Calculated properties

compound & symmetry & case & functional & result \\
\hline
Ta3Rh3Cu4 & P3m1 & - & PBEsol & volume 14 Å³ per atom \\
AgMnZnAsTe4 & I-4 & on the lattice of AgLiMnAsTe4 & AM05 & computed band gap 0.3 eV \\